DFT results

With DFT (LDA), we obtain for manganese telluride (MnTe) [P6$_{3}$/mmc] a lattice constant a of 3.973 Å, a lattice constant c of 5.096 Å, a density of 8.704 g/cm³, a mean distance to the nearest neighbour of 2.586 Å, a shortest distance from Mn to its first shell of neighbours of 2.548 Å and a longest distance from Mn to its first shell of neighbours of 2.624 Å. Experimentally, MnTe (α, NiAs type, P63/mmc) has a density of 6.14 g/cm³ (from older lattice constants, X-ray lattice constants).
With DFT (PBE), we obtain for bismuth vanadate (BiVO$_{4}$) [P-4m2] (at 10 GPa) (remark: doubtful) a density of states at the Fermi level of 0.360 states/eV per atom.